Simulation summary

According to r2SCAN on HSE06 geometries, Ag on Zn's site next to Na on Zn's site in wurtzite ZnO (P63mc) (charge -1, spin 1/2, about Cs symmetry, nucleus: Zn with 4 O at 1.92 to 1.97 Å, 3.27 Å from the atom with the most spin, mean of 2 alike) (remark: sensitive to the k-mesh; the isotropic part lacks core polarization) has an isotropic ⁶⁷Zn hyperfine coupling a of -7.64 MHz and an axial ⁶⁷Zn hyperfine coupling b (A∥ = a + 2b) of -0.96 MHz.